When CrMnTiO6 (space group #149) is calculated with MS2 (remark: not the ground state; doubtful: it includes the strain energy of another functional's geometry), the excess enthalpy over a mechanical mixture of P-31m TiMn2O6 and P-31m TiCr2O6 is 9.672 meV per atom.